Calculated properties

Q: What does r2SCAN on r2SCAN+rVV10 geometries give for intact adsorbed ZrCl4 on F-covered α-cristobalite SiO₂(101) (F coverage = 4.9 nm⁻²) (coverage 0.61 per nm²)?
A: The adsorption-induced vacuum level shift ΔE_vac (relative to the surface without adsorbate) is 0.24 eV.